Calculated properties

According to transition-state theory with Eckart tunneling on r²SCAN-D4//ωB97X-D3(BJ), the gas-phase protolysis PtCl2(CO)2 + HI → PtClI(CO)2 + HCl (remark: the same calculation in ωB97M-V missed its lab check on rates) has a log10 of the bimolecular rate constant in cm³/(molecule·s) at 100 °C (high-pressure limit) of -18.5, a log10 of the bimolecular rate constant in cm³/(molecule·s) at 200 °C (high-pressure limit) of -17.4, a log10 of the bimolecular rate constant in cm³/(molecule·s) at 300 °C (high-pressure limit) of -16.6 and a log10 of the bimolecular rate constant in cm³/(molecule·s) at 400 °C (high-pressure limit) of -16.1.
At the HSE06 level, O_i–O_i in cubic Y2O3 (ground-state configuration in each charge state) (remark: not checked against measurements) shows a transition level ε(+/0) measured from the VBM of 0.88 eV, a dε(+1/0)/dP, referenced to the VBM of -17 meV/GPa and a pressure derivative of the (+1/0) level depth below the conduction-band minimum of 46 meV/GPa.
At the r2SCAN level, a freestanding [110]-oriented nanowire, 0.8 nm in diameter, of RhAl [Pm-3m, No. 221] (Al8Rh8 per period, 16 atoms in total) shows a fractional coordination loss 1 − ⟨Z⟩/Z_bulk of the ideal cut (neighbors within 3.09 Å) of 34 % and an undercoordinated atom fraction (as cut, before relaxation) of 88 %.
According to transition-state theory on HSE06-D3(BJ)//r²SCAN+rVV10, the reaction Hthd → thd* + H* (by O-H scission; Hthd = 2,2,6,6-tetramethyl-3,5-heptanedione (enol)) on amorphous HfO2 with 6.7 OH per nm² (2.39 nm² cell, gas at 10 Pa) (remark: r2SCAN+rVV10 missed its lab check on sticking probabilities; a lower path may exist; an unconfirmed saddle; one patch of a glass that a learned potential made; other bonds change too; with estimated vibrations) has a log10 of the surface reaction rate constant relative to the adsorbed state, k in s⁻¹, T = 250 °C of 12.7.
At the DD-RSH-CAM level, K_i in 2H-MoS2 [P6_3/mmc, No. 194] shows a d_NN(K–S) at q = +1 of 2.66 Å.
According to ωB97X-D3(BJ), gaseous TeBr3⁺ (singlet, cation of: tellurium tribromide) has a q_Hirshfeld(Te) of 0.67 e and a Hirshfeld charge on each Br atom of 0.11 e.
At the G0W0@r²SCAN + r²SCAN relaxation energies level, C_Se in ZnSe (remark: the host's gap may be too narrow; not converged with the cell's size; not checked against measurements) shows a transition level ε(-/2-) measured from the VBM of 1.36 eV.
According to HISS, W_Ga in beta-Ga2O3 [C2/m, No. 12] (Ga site type: 6 × O at mean 2.00 Å, spin polarization 1 μB at q = +2 and 2 μB at q = +1) (remark: this method missed its lab check) has a transition level ε(2+/+) measured from the VBM of 3.44 eV and a transition level ε(2+/+) measured down from the CBM of 1.95 eV.
According to ωB97X-D3(BJ), gaseous Co(iPr-amd) (name: (N,N'-diisopropylacetamidinato)cobalt) has a zero-point energy correction of 6.671 eV.
At the LAK with a full core hole on r²SCAN geometries level, an O atom (of a hydroxyl; neighbours In at 2.15 Å (which has 5 O), In at 2.18 Å (6 O), In at 2.43 Å (7 O); H at 0.978 Å; 0.98 Å from the defect) at interstitial H (charge +1; as a hydroxyl; nearest metals In at 2.6 Å, In at 2.7 Å, In at 2.8 Å, Ga at 2.8 Å and Zn at 2.9 Å) in amorphous InGaZnO4 generated with a cooling rate of 270 K/ps (broadened by 1 eV, energy scale aligned to the experimental peak of ZnO) (remark: such values missed their lab check; a learned potential made the glass; includes a lasting rearrangement of the glass) shows an oxygen K-edge XAS onset (0.25 Mb cross-section threshold) of 533.56 eV, an intensity-weighted mean energy of the O K-edge absorption (528–548 eV) of 539.24 eV, an E_peak (O K-edge XAS, peak 1 of 2) of 536.5 eV and a position of the 2nd of 2 oxygen K-edge absorption peaks of 541.1 eV.
At the LAK + Boltzmann transport with a constant relaxation time level, Heusler ScPt2In (r²SCAN geometry) (remark: the same calculation in r2SCAN missed its lab check on Hall coefficients for a constant mean free path; the lattice has imaginary phonons at 295 K in one or more functionals) shows a 295 K ordinary Hall coeff. (low field, − for electrons, + for holes) of 0.322 ×10⁻¹⁰ m³/C.
At the r²SCAN+rVV10 level, atomic H adsorbed on β-Si3N4(0001) with 6.0 Cl and 6.0 NH per nm² (coverage 0.67 per nm²) shows a Bader charge on the adsorbate (net, positive for electron loss) of -0.01 e, a vacuum-level change caused by the adsorbate of 0.01 eV and an unsigned net spin moment of the adsorbate by Hirshfeld population analysis of 0.75 μB.
According to optB88-vdW//rev-vdW-DF2, the reaction MoO2Cl2* + SiH3* → MoO2Cl* + SiH3Cl* on Si-terminated hexagonal MoSi2(10-11) (remark: the same calculation in rev-vdW-DF2 missed its lab check; further bonds break past the saddle) has an E_TS − E_IS, with the reactants adsorbed separately as the initial state of 0.80 eV.
According to transition-state theory on rev-vdW-DF2//r²SCAN+rVV10 (no better than guessing on published processes), the initial uptake of tetraisopropoxohafnium with no inhibitor on clean Cu(111) vs. amorphous SiO2 with 4.1 OH/nm² (at 10 Pa precursor) (remark: this method missed its lab check on sticking probabilities; first steps on ideal surfaces, not a film's selectivity; one patch of a glass that a learned potential made; the limits are for a further step that takes 1 s or no time; the slab has a lower form; this approach missed its lab check on selectivity; uptake on Cu(111) may be too high) has a lower limit of the common logarithm of the Cu(111)-to-SiO2 uptake-rate ratio at 150 °C of -2.8, a lower limit of the common logarithm of the Cu(111)-to-SiO2 uptake-rate ratio at 250 °C of -3.8, a lower limit of the common logarithm of the Cu(111)-to-SiO2 uptake-rate ratio at 350 °C of -4.3, an upper bound on log10 of the uptake-rate ratio, Cu(111) to SiO2, at 150 °C of 0.0, an upper bound on log10 of the uptake-rate ratio, Cu(111) to SiO2, at 250 °C of -0.7 and an upper bound on log10 of the uptake-rate ratio, Cu(111) to SiO2, at 350 °C of -1.6.
At the ωB97M-V/SMD//B3LYP-D4 level, the second transition state in the aqueous cleavage of the Hf-N bond of Hf(OH)3-NH2 (a cluster model of the oxidised surface of a nitride of Hf) by HF (3 further explicit waters, etchant at 1 mol/L, a path on which the metal first binds the new group; at this point: Hf-N breaks) shows a bond order (Wiberg) of the Hf–N linkage to the departing fragment of 0.08, an IAO net charge q(Hf) of the central atom of 1.80 e and a net atomic charge of the leaving N from IAO population analysis of -0.84 e.
At the PBEsol level, the band of the Si-O stretch of O bonded to Hf and Si (mixed with the Hf-O stretch of O bonded to Hf and Si; one mode per cell) at the reacting site before the step O-HfCl3* + H2S → O-HfCl2(SH)* + HCl (earlier: HfCl4 binds at O-H and loses Cl as HCl) on hydroxylated (101) face of α-cristobalite SiO2 with 4.9 OH nm⁻² present as single silanols (supercell cross-section 1.6 nm²) shows a ⟨d⟩ of the stretching bonds of 1.629 Å.
According to r²SCAN+rVV10 on rescaled rev-vdW-DF2 geometries, inward migration of nitrogen at the Al/Sc-terminated (111) surface of Al3Sc (most weakly bound atom of a 4.6 atoms/nm² N adlayer (4 per cell), the rest remaining adsorbed, from its most stable subsurface site within 2.15 Å of the surface to its most stable site at a depth of 2.15–4.3 Å) (remark: not checked against measurements) has an overall activation barrier E_a (not ZPE-corrected) of 1.63 eV.
At the r²SCAN+rVV10 level, Al_4 cluster on the clean ZrN(100) surface (no reaction with the surface) (remark: this method missed its lab check) shows an energy of the heaped or upright form less the flat-lying form of 1.05 eV.
According to rev-vdW-DF2, F-precovered Ir(111) (7.8 × 10¹⁴ F cm⁻²): H2* → 2 H* (cell cross-section 1.03 nm^2) (remark: this method missed its lab check on clean surfaces' barriers; an adsorbed state may be short-lived) has a reaction barrier measured from the adsorbed reactant of 0.06 eV.
According to RPBE//r²SCAN+rVV10, methoxo(methyl)bis(methylcyclopentadienyl)hafnium adsorbed on bare Mo(110) (1.12 nm² cell) (remark: not checked against measurements; crowded by its periodic images; the adsorbed molecule has a nearly broken bond) has an energy of molecular adsorption, with negative values meaning bound of 0.68 eV.
At the r2SCAN level, wurtzite AlN with Ca on 16.7% of the cation sites and Ge on 16.7% of the cation sites (stress-free, one quasi-random Al32Ca8Ge8N48 cell, single domain) (remark: not checked against measurements) shows a piezoelectric tensor component e33 of 1.09 C/m², a piezoelectric tensor component e31 of -0.53 C/m², a piezoelectric tensor component e15 of -0.34 C/m² and an e31,f of -0.90 C/m².
According to ωB97M-V//ωB97X-D3(BJ), the pre-abstraction complex for RhCl3 + H → RhCl2 + HCl (gas phase) (spin-1/2 state) (remark: not checked against measurements; a ground state's spin is unsure) has a H − H(separated reactants) at 298 K of -238.4 kJ/mol.
According to r2SCAN, a Ga atom (bonded to 4 O; 2.77 Å from the defect) at interstitial H (charge +1; as a hydroxyl; nearest metals Zn at 2.5 Å, Zn at 2.7 Å, Ga at 2.8 Å, In at 2.8 Å and In at 2.9 Å) in amorphous oxide with a metal composition of In:Ga:Zn = 2:2:1 (remark: such values missed their lab check; a learned potential made the glass) has a ⁷¹Ga quadrupolar coupling constant C_Q of 17.8 MHz and a η_Q of 0.32.
At the RPBE level, the (11-26) twin grain boundary in WC-structure MoP (remark: not checked against measurements) shows a specific grain boundary energy of 1.746 J m-2.
According to optB88-vdW//rev-vdW-DF2, N2H4* → NH2NH* + H* on acac-precovered Ru(0001) (2.5 acac/nm²) (1.59 nm² cell, acac: acetylacetonate) (remark: the same calculation in rev-vdW-DF2 missed its lab check on clean surfaces' barriers; the barrier may be too high, as the path starts above the reactants' lowest state; the clean surface's cell may differ in width) has a transition-state destabilisation relative to the clean surface, both energies referenced to the gas (positive = less stable) of -0.25 eV.
At the rev-vdW-DF2 level, atomic S on the Rh(111) surface (1.8 S atoms/nm², most stable site) shows a maximum relaxation distance of any host atom of 0.10 Å and a host strain energy E_strain of 0.16 eV.
According to PBE0-D3(BJ), the gas-phase reaction ZnH(OEt) → Zn(OEt) + H has an enthalpy of bond dissociation at 298 K of 324.4 kJ/mol and a ΔrS(298 K, 1 bar) of 113 J/(mol K).
According to ωB97X-D3(BJ), gaseous RuCpCl (name: chloro(cyclopentadienyl)ruthenium) has a zero-point energy correction of 2.359 eV.
According to transition-state theory on ωB97M-V//r²SCAN+rVV10, the reaction GeH2(g) + H* → GeH3* (insertion in a surface bond) at a surface Si atom at a step's edge on H-covered Si(001)-2×1 with unrebonded SB steps (periodic surface cell, 4.73 nm²) (remark: not checked against measurements) has a log10 of the reaction rate per free site in s⁻¹ from the gas at 1 Torr and 400 °C of 4.4, a log10 of the reaction rate per free site in s⁻¹ from the gas at 1 Torr and 600 °C of 4.0, a log10 of the reaction rate per free site in s⁻¹ from the gas at 1 Torr and 800 °C of 3.7, a log10 of the reaction rate per free site in s⁻¹ from the gas at 1 Torr and 1000 °C of 3.6, a base-10 logarithm of the rate constant (s⁻¹) at 400 °C, with the adsorbed state as the initial state of 9.8 and a base-10 logarithm of the rate constant (s⁻¹) at 600 °C, with the adsorbed state as the initial state of 10.4.
According to r2SCAN, Al on Ta's site in Ta [Im-3m] (remark: not checked against measurements) has a solution energy of Al relative to bulk Al of -0.45 eV.
At the binary-encounter-Bethe (BEB) theory on Hartree-Fock orbitals with an ωB97M-V threshold level, gaseous MgBr (name: magnesium monobromide) (remark: not checked against measurements) shows an electron-impact total ionization cross section (TICS) at 8 eV of 0.110 Å², an electron-impact total ionization cross section (TICS) at 10 eV of 0.648 Å², an electron-impact total ionization cross section (TICS) at 12 eV of 1.54 Å², an electron-impact total ionization cross section (TICS) at 15 eV of 3.27 Å², an electron-impact total ionization cross section (TICS) at 20 eV of 5.28 Å² and an electron-impact total ionization cross section (TICS) at 30 eV of 7.15 Å².
At the r²SCAN+rVV10 level, the reaction Zr(CH3)3* + F* + CH4(g) → Zr(CH3)4* + HF(g) at the added Zr atom (originally bonded to 6 F) on β-ZrF4(100) with one extra ZrF4 unit (1.54 nm^2 surface supercell) (remark: not checked against measurements) shows a reaction energy of the ligand's uptake of 2.94 eV.